{"compound": "Cs2SnGeCl2Br4", "space_group": "Cm", "system": "2 + 2 superlattice", "method": "DFT-PBEsol", "remark": "doubtful: differences from other cells or methods may come from unequal k-meshes, smearings or other settings", "mean distance from Ge to its 3 nearest neighbours [Å]": 2.516, "mean distance from Sn to its 3 nearest neighbours [Å]": 2.761}